Simulation summary

the gas-phase dissociative electron attachment e⁻ + P(SiH3)2 → P(SiH3)⁻ + SiH3 by B2GP-PLYP-D3(BJ)//ωB97X-D3(BJ) (remark: not checked against measurements) => reaction threshold energy from thermochemistry at 0 K 1.33 eV